Simulation summary

bare Ru(0001), Cl atom (in Cl2Si; bonded to Si) of reacted SiHCl3 (split into Cl2Si (on Ru), H (on Ru) and Cl (on Ru)), coverage 0.99 per nm² by PBEsol ΔSCF on r²SCAN+rVV10 geometries (remark: not checked against measurements; other products may be lower) => Cl 2p3/2 core-electron binding energy shift (ΔCEBE) relative to Cl bound to Si in an isolated SiHCl3 molecule once the adsorbate-free substrate's work function is added -2.57 eV